Computed values

Hf5ZrRu6 (Cmmm) was studied in r2SCAN meta-GGA, where its ⟨q_Bader⟩(Hf) equals 1.57 e, its ⟨q_Bader⟩(Zr) equals 1.58 e and its ⟨q_Bader⟩(Ru) equals -1.58 e.
BaMgInSn2 (I-4m2, #119) was studied in r2SCAN meta-GGA, where its elastic shear modulus equals 13.7 GPa, its Young's modulus equals 36.8 GPa, its Poisson ratio equals 0.35, its mass per unit volume equals 5.62 g/cc, its B equals 39.7 GPa and its universal anisotropy index A^U equals 0.78.
As2SeS2 (P21/c) was studied in r2SCAN+rVV10, where its ⟨q_Bader⟩(As) equals 0.75 e, its ⟨q_Bader⟩(Se) equals -0.37 e and its ⟨q_Bader⟩(S) equals -0.56 e.
Y2ZrRh3 (P-3m1) was studied in r2SCAN meta-GGA, where its CIELAB lightness equals 72, its CIELAB a* equals 3, its CIELAB b* equals 8 and its metric chroma C*_ab equals 9.
C18H14Te (C2/c) was studied in r2SCAN+rVV10, where its 2p-projected electron count per C site in the occupied bands equals 3.1, its centroid of the occupied C 2p PDOS (E_VBM = 0) equals -5.59 eV, its 1s-projected electron count per H site in the occupied bands equals 0.7, its centroid of the occupied H 1s PDOS (E_VBM = 0) equals -6.06 eV, its 5s-projected electron count per Te site in the occupied bands equals 1.7 and its centroid of the occupied Te 5s PDOS (E_VBM = 0) equals -10.66 eV.
BaRu2BP (I4mm, #107) was studied in r2SCAN meta-GGA, where its imaginary part of the interband dielectric function at 0.5 eV equals 8.8, its imaginary part of the interband dielectric function at 0.75 eV equals 9.7, its imaginary part of the interband dielectric function at 1 eV equals 15, its imaginary part of the interband dielectric function at 1.25 eV equals 27, its imaginary part of the interband dielectric function at 1.5 eV equals 15 and its imaginary part of the interband dielectric function at 2 eV equals 11.
gamma-MoC (P-6m2, #187) was studied in r2SCAN meta-GGA, where its imaginary part of the interband dielectric function at 3 eV equals 30 and its imaginary part of the interband dielectric function at 5 eV equals 11.
Within r2SCAN meta-GGA, La11Mn3C18 (R-3, #148) is found to have an elastic constant C11 of 194 GPa, an elastic constant C12 of 83.8 GPa, an elastic constant C13 of 54.4 GPa, an elastic constant C33 of 186 GPa, an elastic constant C44 of 36.7 GPa and an elastic constant C14 of -0.3 GPa.